Simulation summary

Task: estimate the rev-vdW-DF2 result for the reaction Mo(CO)2(NO)* → Mo(CO)(NO)* + CO* on Mo(110) (remark: this method puts whole depositions too far uphill).
Answer: ΔrE for separately adsorbed species 0.09 eV

Task: estimate the optB88-vdW//rev-vdW-DF2 result for the elementary step cyclo[C(C(CH3)2)CHCHC(CH2)CHCH]* + O* -> cyclo[C(C(CH2)(CH3))CHCHC(CH2)CHCH]* + OH* on the Ru(0001) surface (remark: not checked against measurements).
Answer: ΔrE for separately adsorbed species 0.35 eV

Task: estimate the rev-vdW-DF2//r²SCAN+rVV10 result for the reaction O-H* + MoO2Cl2 → O-MoO2Cl* + HCl at a full inhibitor layer of butylphosphonic acid (bound by BuPO3H2 + OH* → PC4H10O3* + H2O; 0.7 per nm²) on methylated amorphous SiO2 (a model of SiOCH), with 2.8 Si-CH3 and 1.4 OH per nm² (1.45 nm² cell) (remark: not checked against measurements; one patch of a glass that a learned potential made; the separated products may be too high; the slab may have a lower form).
Answer: ΔE_rxn (separated reactants → separated products) 0.53 eV

Task: estimate the RPBE//rev-vdW-DF2 result for the surface step Rh(CH2CHCH2)* + O* → Rh* + CH2CHCH2O* on a Rh(111) surface (remark: this method puts whole depositions too far uphill).
Answer: ΔrE for separately adsorbed species 1.27 eV